First-principles data

formula	space group	case	functional	remark	calculated E_gap [eV]	measured
tetragonal LaSc2InN4	I4/mmm	-	evGW@r2SCAN	-	1.16	-
hexagonal GeSiC2	P-6m2	-	GFN1-xTB (tight binding)	doubtful: it relaxed to a cell whose proportions differ from the given one's by over 8%	2.03	-
rhombohedral SnGeBi2Te5	R3m	uniaxial [1-100] strain of +2.4%	r2SCAN+rVV10	-	0.24	-
trigonal In7Sn2	P-31m	biaxially strained by -0.8% in the (11-20) plane	DFT-PBEsol	-	0.00	-
orthorhombic Ti2TaGe2Si4	C222	-	HSEsol	-	0.00	-
hexagonal Ti3Si5	P-62m	using the Sc3Si5 cell parameters	DFT-HSE06	-	0.00	-
CsHS	P21/m	on the lattice of RbHS	DFT-PBEsol	-	2.98	-
orthorhombic Bi2SiO5 (bismuth metasilicate)	Cmc2_1	biaxially strained by -1% in the (100) plane	HISS	-	4.73	-
hexagonal Al2B	P6_3/mmc	using the Al2C cell parameters	HSE06+D3(BJ)	-	0.00	-
rhombohedral Sr4MgSe5	R-3m	using the Ca4MgSe5 cell parameters	DFT-HSE06	-	2.62	-
famatinite (Cu3SbS4)	-	-	DFT-r2SCAN	-	0.00	band gap = 0.74 eV (famatinite, 298 K)
cubic NbNiCuIn	F-43m	using the HfNiCuIn cell parameters	SCAN+rVV10	-	0.00	-
Na8SF6	R-3	-	DFT-HSE06	-	4.17	-
CuNb2S5O	P1	+4.5% uniaxial strain along [010]	PBEsol+U	-	0.00	-
Ba3SrZn2S6	Cm	-	HISS	-	3.43	-
monoclinic GaAl3N3P	Cm	-	DFT-HSE06	-	0.59	-
rhombohedral GaAlSb2	R3m	-	M05	-	1.53	-
monoclinic Li2TeIBr5	Cm	uniaxial ε_[100] = +2%, ε_⊥ = 0	r2SCAN+D3(BJ)	-	2.20	-
orthorhombic CuInSTe	I2_12_12_1	-	DFT-HSE06	-	0.78	-
SiSSe	C2/m	at 1 GPa	HSE06+D3	-	3.16	-
rhombohedral Y2LuAlS6	R3	-	DD-r2SCANH	-	3.63	-
Sc2PBi	P63/mmc	at 2 GPa	DFT-HSE06	-	0.00	-
hexagonal Ni6HfAl	P-6m2	-	DFT-HSE06	-	0.00	-
tetragonal CaPtSiGe2	I4mm	biaxially strained by +2.4% in the (110) plane	DFT-HSE06	-	0.00	-